Calculated properties

Compound & Symmetry & Case & Functional & Remark & Result \\
\hline
fluorinated ($\bar{1}$11) facet of m-HfO$_2$ (θ_F = 18.3 nm⁻²) & - & surface Hf atom (bonded to 3 O and 4 F, and to O of the adsorbate; 2.1 Å below the adsorbate-free surface's top heavy atom) beside intact adsorbed H2O2, adsorbate coverage of 0.76 per nm² & PBEsol ΔSCF on r2SCAN+rVV10 geometries & its lab check passed, but had no case like this; the surface is metastable, as it has a lower form; its calibration, in a metal, may not carry over; a bond of the surface opens; less sure for a transition metal in a compound & Hf 4f7/2 BE (vs. E$_{vac}$ of the adsorbate-free surface, one-point calibration to experiment) 24.22 eV \\
the reaction (CH3)3CNH2* → CH3C(CH2)(CH3)NH2* + H* on Mo(110) precovered with 1.7 C6H6 per nm² & - & 1.75 nm² cell & harmonic transition-state theory on optB88-vdW//rev-vdW-DF2 & the same calculation in rev-vdW-DF2 missed its lab check on clean surfaces' barriers; may be too fast, as any rise to the separated fragments isn't counted & log10(k$_1$/s⁻¹), forward step, T = 200 °C 6.4; log10(k$_1$/s⁻¹), forward step, T = 300 °C 7.4; log10(k$_1$/s⁻¹), forward step, T = 400 °C 8.1 \\
Si(001) with an overlayer of SiO$_2$ & - & Si atom (bonded to 3 Si at 2.28 to 2.33 Å; 2.7 Å from the defect's centre; 2.2 Å into the Si from the interface) at C on Si's site with added H (charge -1; 3.8 Å into the Si from the interface) in a stack & HSE06 ΔSCF & atoms' shifts narrowly missed their lab check; one small model of the interface; the frozen core made Si's shifts 12% too large in test molecules & E$_B$(Si 2p, with defect) − E$_B$(Si 2p, same atom without defect) -1.71 eV \\
amorphous In-Ga oxide (In:Ga = 1:2) & - & Ga atom (bonded to 4 O; to 5 O without the defect; 2.33 Å from the defect) at an O vacancy holding one H (charge +1; as H on metal; the missing O was bonded to 1 In and 2 Ga; nearest metals Ga at 1.9 Å, In at 2.2 Å, Ga at 2.3 Å, Ga at 3.1 Å and Ga at 3.7 Å) & r²SCAN & such values missed their lab check; a learned potential made the glass & ⁷¹Ga C_Q 29.0 MHz; asymmetry parameter η of the electric field gradient tensor 0.08 \\
bare (0001) surface of α-Al$_2$O$_3$ & - & band of the umbrella of CH3 bonded to Si (2 modes per cell) at the reacting site after the step SiMe2(NMe2)2 → SiMe2(NMe2)* + NMe2*, cell area 1.4 nm² & r2SCAN+rVV10 & not checked against measurements; other bonds also changed, which the equation doesn't show; the product may have lower forms & IR band intensity per simulation cell (electric field along the surface normal) 13 km/mol \\
argutite (GeO$_2$) & - & osmium incorporated on the germanium sublattice (Os$_{Ge}$), charge +1, spin 3/2, about D2h symmetry, nucleus: Ge with 6 O at 1.85 to 1.90 Å, 3.47 Å from the atom with the most spin, mean of 4 alike & r2SCAN on HSE06 geometries & the ground state is unsure; the isotropic part lacks core polarization & ⁷³Ge Fermi contact hyperfine interaction -1.06 MHz; ⁷³Ge anisotropic hf coupling A$_{aniso}$ (A∥ = A$_{iso}$ + 2A_aniso) -0.13 MHz \\
Ge(H$_2$O)$_4$²⁺ + F⁻ = GeF(H$_2$O)$_2$⁺ + 2 H$_2$O (aqueous) & - & - & r2SCAN-D4/SMD//B3LYP-D4 with 12 explicit outer waters & the same calculation in ωB97M-V/SMD missed its lab check; the method's mean absolute error on like measurements is 2.9 log units & log10 of the stability constant at 25 °C 8.7 \\
wurtzite GaN & P63mc & Ca on Ga's site next to interstitial F, charge -1, spin 1/2, about C1 symmetry & r2SCAN on HSE06 geometries & - & spin population summed over all Ca atoms 0.03 electrons; spin population summed over all F atoms 0.04 electrons; spin population summed over all Ga atoms -0.01 electrons; spin population summed over all N atoms 0.94 electrons \\
reaction H2* + F* → HF* + H* on Al-terminated D023-ZrAl3(110) & - & - & optB88-vdW//rev-vdW-DF2 & not checked against measurements & reaction energy with each species adsorbed separately 1.49 eV \\
the reaction Ru(CH2CHCHCH2)(PhEt)* → Ru(PhEt)* + CH2CHCHCH2* on Ru(0001) precovered with 3.8 NH per nm² & - & 1.59 nm² cell, PhEt: ethylbenzene & optB88-vdW//rev-vdW-DF2 & the same calculation in rev-vdW-DF2 missed its lab check on clean surfaces' barriers; a bond is so stretched that an adsorbate may be little more than its pieces; the barrier may be far too high, as the path may not begin at the reactant's lowest pose; DFT didn't follow the whole path & activation energy (E$_a$) relative to the adsorbed reactant state 0.75 eV \\
Be+Si co-substituted rocksalt GaN (cation-site fractions: 25% Be, 25% Si) & - & cell and ions relaxed to zero stress, single Ga$_{24}$Be$_{12}$Si$_{12}$N$_{48}$ SQS cell & r2SCAN+rVV10 & this method missed its lab check & energy above the wurtzite phase 863.1 meV per formula unit \\
tetragonal N1 Ti2 & P4$_2$/mnm & anti-rutile-type structure, in shear on (010) along [001], other stresses relaxed & r²SCAN & - & elastic strain energy per atom at a shear strain of 1.4% 1.1 meV/atom; elastic strain energy per atom at a shear strain of 3.5% 7.2 meV/atom; elastic strain energy per atom at a shear strain of 7% 28.5 meV/atom; elastic strain energy per atom at a shear strain of 10.5% 62.9 meV/atom; elastic strain energy per atom at a shear strain of 14% 109.4 meV/atom; elastic strain energy per atom at a shear strain of 17.5% 165.6 meV/atom \\
LaCl$_3$ (10$\bar{1}$0) surface & - & reaction La(dmae)2* + Cl* → La vacancy + LaCl(dmae)2(g) (dmae = 2-dimethylaminoethoxide) at a top La atom (originally bonded to 8 Cl), 1.96 nm² surface cell & ωB97M-V//r2SCAN+rVV10 & not checked against measurements & etch product desorption energy 5.71 eV \\
the first transition state in the aqueous oxidation of the Si-Ge bond of SiH(OH)2-GeH3 (a cluster model of SiGe) by H2O2 with HCl & - & 3 further explicit waters, etchant at 1 mol/L, its parts already together, multistep oxidation; at this point: Si-O forms and H transfer & B3LYP-D4/C-PCM & - & Si–Ge_LG distance (LG: leaving group) 2.393 Å; magnitude of the imaginary frequency ν‡ 376 cm⁻¹; forming Si–O bond distance 2.185 Å; angle between the incoming and leaving groups at the reaction center 84 degrees \\
gaseous IF3 & - & name: iodine trifluoride & G0W0@ωB97X-D3(BJ)//ωB97X-D3(BJ) & not checked against measurements & binding energy of occupied level 9 counted down from the HOMO, degenerate levels counted once 24.4 eV; binding energy of occupied level 10 counted down from the HOMO, degenerate levels counted once 36.3 eV; binding energy of occupied level 11 counted down from the HOMO, degenerate levels counted once 38.2 eV \\
substitutional W on the Ni site at the Σ5(210)[001] symmetric tilt grain boundary of CsCl-type NiAl & - & areal solute density 1.36 atoms/nm² & GGA-PBEsol & not checked against measurements & energy of segregation from the same kind of site in bulk NiAl to the most stable site (negative if bound) -0.29 eV \\